Crystal & Symmetry & Functional & Bulk modulus [GPa] \\
\hline
VPtTe$_{3}$S & P3m1, No. 156 & r²SCAN+D3(BJ) & 47 \\